Computed values

[r2SCAN+rVV10] CdCl2 [Pnnm, No. 58]: ρ_calc = 4.17 g/cm^3, decomposition energy (negative if stable) = 17 meV per atom, E_coh per atom = 2.73 eV per atom [experimental value: CdCl2 (R-3m): density 4.05 g/cm³ (298 K), cohesive energy 2.53 eV per atom]
[r2SCAN+rVV10] BaSbTe5Zr2 [Imm2, No. 44]: ρ_calc = 6.40 g/cm^3, decomposition energy (negative if stable) = 219 meV per atom, E_coh per atom = 4.23 eV per atom, DOS at the Fermi level = 0.28 per eV per atom
[r2SCAN+rVV10] CuGaK2P2 [Ibam, No. 72]: ρ_calc = 3.53 g/cm^3, decomposition energy (negative if stable) = 60 meV per atom, E_coh per atom = 3.13 eV per atom
[DFT (r2SCAN)] BaPd [Pm-3m]: ρ_calc = 6.98 g/cm^3, E_coh per atom = 3.58 eV per atom, DOS at the Fermi level = 0.055 per eV per atom
[DFT (PBE)] Ge2Li4Sb2Sr3 [Immm, No. 71]: ρ_calc = 4.14 g/cm^3, decomposition energy (negative if stable) = 37 meV per atom, E_coh per atom = 2.90 eV per atom, DOS at the Fermi level = 0.32 per eV per atom
[DFT (r2SCAN)] LiN2Tc [P63/mmc, No. 194]: ρ_calc = 6.12 g/cm^3, decomposition energy (negative if stable) = -172 meV per atom, E_coh per atom = 4.94 eV per atom
[r2SCAN+D4] δ-Cl2Zn: ρ_calc = 3.05 g/cm^3, decomposition energy (negative if stable) = -745 meV per atom [experimental value: density 2.98 g/cm³ (δ, calculated from lattice parameters)]
[DFT (r2SCAN)] Lu2O12P3Rb3 [C2/c, No. 15]: ρ_calc = 4.84 g/cm^3, decomposition energy (negative if stable) = 56 meV per atom, E_coh per atom = 5.63 eV per atom
[r2SCAN+rVV10] P4PdPt [P21/c, No. 14]: ρ_calc = 7.55 g/cm^3, decomposition energy (negative if stable) = 23 meV per atom, E_coh per atom = 4.75 eV per atom
[DFT (r2SCAN)] Ag2Al [Cmcm, No. 63]: ρ_calc = 8.18 g/cm^3, decomposition energy (negative if stable) = 7 meV per atom, E_coh per atom = 3.16 eV per atom, DOS at the Fermi level = 0.26 per eV per atom [experimental value: Ag2Al (Mg type (hP2), P63/mmc): density 8.12 g/cm³]
[DFT (r2SCAN)] orthorhombic TlF [Pbcm]: ρ_calc = 8.47 g/cm^3, decomposition energy (negative if stable) = -229 meV per atom [experimental value: density 8.23 g/cm³ (277 K)]
[r2SCAN+rVV10] AlCuP4Sn2 [I-4, No. 82]: ρ_calc = 4.30 g/cm^3, decomposition energy (negative if stable) = -1 meV per atom, E_coh per atom = 3.90 eV per atom
[r2SCAN+rVV10] Li2(NH3)CN2 [P1]: ρ_calc = 1.24 g/cm^3, decomposition energy (negative if stable) = 43 meV per atom, E_coh per atom = 4.15 eV per atom
[DFT (r2SCAN)] MgAg [I41/amd]: ρ_calc = 6.09 g/cm^3, decomposition energy (negative if stable) = 39 meV per atom, E_coh per atom = 2.46 eV per atom, DOS at the Fermi level = 0.21 per eV per atom [experimental value: MgAg (beta', Pm-3m): density 6.089 g/cm³ (single crystal, 150 K)]
[DFT (r2SCAN)] L12 Ni3Si: ρ_calc = 8.15 g/cm^3, decomposition energy (negative if stable) = -19 meV per atom, E_coh per atom = 5.09 eV per atom, DOS at the Fermi level = 0.51 per eV per atom [experimental value: density 7.87 g/cm³]
[DFT (PBE)] SrSn3Sb4 [Pm-3m]: ρ_calc = 6.07 g/cm^3, decomposition energy (negative if stable) = 194 meV per atom, E_coh per atom = 2.83 eV per atom, DOS at the Fermi level = 0.78 per eV per atom
[r2SCAN+U] wolframite-type MgO4W: ρ_calc = 6.89 g/cm^3, decomposition energy (negative if stable) = -100 meV per atom [experimental value: density 6.89 g/cm³]
[DFT (r2SCAN)] BaGeN2 [Cmce, No. 64]: ρ_calc = 5.96 g/cm^3, decomposition energy (negative if stable) = -87 meV per atom, E_coh per atom = 4.56 eV per atom
[DFT (PBEsol)] Ga8Sr [I4/mmm, No. 139]: ρ_calc = 6.11 g/cm^3, DOS at the Fermi level = 0.39 per eV per atom
[r2SCAN+rVV10] graphite (C) [P63/mmc, No. 194]: ρ_calc = 2.28 g/cm^3, decomposition energy (negative if stable) = 0 meV per atom, E_coh per atom = 7.71 eV per atom, DOS at the Fermi level = 0.00 per eV per atom [experimental value: density 2.255 g/cm³ (graphite 2H), cohesive energy 714 kJ/mol (graphite, standard enthalpy of atomisation)]
[r2SCAN+rVV10] I3SnTl [Cmcm, No. 63]: ρ_calc = 5.93 g/cm^3, decomposition energy (negative if stable) = -5 meV per atom, E_coh per atom = 2.65 eV per atom
[r2SCAN+rVV10] K2Se3Ti [C2/c, No. 15]: ρ_calc = 3.43 g/cm^3, E_coh per atom = 3.92 eV per atom
[DFT (PBEsol)] AlIrMgPt [F-43m, No. 216]: ρ_calc = 12.87 g/cm^3, DOS at the Fermi level = 0.37 per eV per atom
[r2SCAN+rVV10] Ba2BiO6Sc [Fm-3m, No. 225]: ρ_calc = 7.11 g/cm^3, decomposition energy (negative if stable) = -113 meV per atom, E_coh per atom = 5.59 eV per atom